With DFT-PBEsol, we obtain for Rb2TlAuH6 [Fm-3m] an incompressibility of 27 GPa.
With DFT-r2SCAN, we obtain for Mn3Co3Pt2Ni2 [P4mm] (remark: doubtful: it includes the strain energy of another functional's geometry) a ΔHf of -0.1 eV atom⁻¹.
Calculations on SrTaH7 [P2_1/m] with HSEsol yield a calculated energy band gap of 2.4 eV.
With DFT-PBEsol, we obtain for Cr3Cu [P6_3/mmc] a mean density of states in a window of roughly ±0.2 eV centred on EF of 0.984 states/eV per atom.